DFT results

At the r2SCAN meta-GGA level, rhombohedral PbTiO3 (lead titanate) (space group R-3c) shows an enthalpy of formation of -2.52 eV per atom. When PbTiO3 (distorted CaTiO3 type, P4mm) is measured, the formation enthalpy is -286.5 kcal/mol (298 K).
At the r2SCAN meta-GGA level, Ac2MnN4 (space group P21/m) shows an enthalpy of formation of -1.04 eV per atom.
At the r²SCAN+rVV10 level, K3PaPu2Se6 (space group C2/m) shows an enthalpy of formation of -1.77 eV per atom.
At the r2SCAN meta-GGA level, AgCuCdSiS4 (space group I-4) shows an enthalpy of formation of -0.60 eV per atom.
According to r²SCAN+rVV10, triclinic C9H6N2O (space group P-1) has an enthalpy of formation of 0.04 eV per atom.
At the r²SCAN+rVV10 level, rhombohedral HfK3S8Tb3 (space group R-3m) shows an enthalpy of formation of -2.12 eV per atom.
At the r²SCAN+rVV10 level, tetragonal Br3Ca2SbYb (space group P4/mmm) shows an enthalpy of formation of -1.90 eV per atom.
According to r2SCAN meta-GGA, orthorhombic Ag9Mg3Y2 (space group C222) has an enthalpy of formation of -0.22 eV per atom.
At the r2SCAN meta-GGA level, PbPdIO6 (space group C2) shows an enthalpy of formation of -0.58 eV per atom.
According to r2SCAN meta-GGA, cubic AlV6W (space group Pm-3) has an enthalpy of formation of -0.09 eV per atom.
At the r2SCAN meta-GGA level, monoclinic AgMn2Se4 (space group P2/m) shows an enthalpy of formation of -0.58 eV per atom.
According to r²SCAN+rVV10, monoclinic AgRbSTe2Zr (space group P21/m) has an enthalpy of formation of -1.15 eV per atom.
At the r²SCAN+rVV10 level, tetragonal CaO2Y2 (space group I4/mmm) shows an enthalpy of formation of -2.53 eV per atom.
According to r2SCAN meta-GGA, monoclinic Tm2S3 (thulium(III) sulfide) (space group P21/m) has an enthalpy of formation of -2.39 eV per atom.
At the r2SCAN meta-GGA level, tetragonal AuMg2Ni2Sc5 (space group P4/mbm) shows an enthalpy of formation of -0.40 eV per atom.
According to r²SCAN+rVV10, C10H8N8Pt (space group C2/c) has an enthalpy of formation of 0.15 eV per atom.
According to r2SCAN meta-GGA, rhombohedral Ag2AlPdSc4 (space group R-3m) has an enthalpy of formation of -0.48 eV per atom.
According to r²SCAN+rVV10, monoclinic HI2 (space group C2/m) has an enthalpy of formation of 0.08 eV per atom.
At the r²SCAN+U level, rhombohedral Ag3F8Na3Ni (space group R-3m) shows an enthalpy of formation of -2.11 eV per atom.
According to r2SCAN meta-GGA, LaNi2GeSb (space group P4/nmm) has an enthalpy of formation of -0.76 eV per atom.
At the r2SCAN meta-GGA level, rhombohedral K3O8Tl3Zr (space group R-3m) shows an enthalpy of formation of -1.63 eV per atom.
At the r2SCAN meta-GGA level, tetragonal CoFeIn2Ir2Ti2 (space group P-4m2) shows an enthalpy of formation of -0.44 eV per atom.
According to r2SCAN meta-GGA, monoclinic Ba6In2Rh (space group P21/c) has an enthalpy of formation of -0.36 eV per atom.
According to r2SCAN meta-GGA, Cs3Au3Ga (space group C2/m) has an enthalpy of formation of -0.32 eV per atom.